Simulation summary

We ran r²SCAN on CsIr2Al9 (#127) and found that its shear modulus G is 19 GPa and its modulus of elasticity is 51 GPa.
We ran r²SCAN on Y23CuAl8O48 (#6) and found that its average volume per atom is 13.0 Å^3/atom.
When CrRhCl6 (#146) is calculated with r²SCAN+U+rVV10, the theoretical density is 3.48 g/cm^3.
We ran r²SCAN+U on AcCuO3 (#221) and found that its net magnetization is 0.00 Bohr magnetons per atom.
We ran r²SCAN on Hf2CoPb (#129) (remark: the magnetic order is undecided) and found that its net magnetization is 0.00 Bohr magnetons per atom.
When Pa4N5Te3 (#139) is calculated with r²SCAN, the net magnetization is 0.00 Bohr magnetons per atom.
When a (111) slab of TlCd2O2(BO3) (#10) is calculated with r²SCAN (remark: may be polar), the E_surf is 0.74 J m-2.
We ran HSE06 on La2SiO4Te (#57) and found that its calculated minimum direct band gap is 3.13 eV and its calculated band gap including spin-orbit coupling is 3.05 eV.
We ran r²SCAN on HgBe3Te4(111) surface (#121) (remark: may be polar) and found that its E_surf is 0.50 J m-2.
We ran r²SCAN on Va_Cu (q = 0) in Na5CuP2 (#194) (at the Cu-rich extreme) and found that its E_f is 0.94 eV.
When BiO(HCO3) (C2/m) is calculated with r²SCAN+rVV10, the bulk modulus K is 76 GPa.
When Ca3In4Ga2As6 (#12) is calculated with HSE06, the calculated E_gap is 0.29 eV.